DFT results

wurtzite ZnO, (Ag_Zn + Li_Zn) complex, charge -1, spin 1/2, about Cs symmetry, nucleus: Zn with 4 O at 1.92 to 1.98 Å, 3.21 Å from the atom with the most spin, mean of 2 alike by DFT-HSE06 (remark: the isotropic part lacks core polarization) => isotropic ⁶⁷Zn hyperfine coupling a -7.32 MHz, axial ⁶⁷Zn hyperfine coupling b (A∥ = a + 2b) -0.53 MHz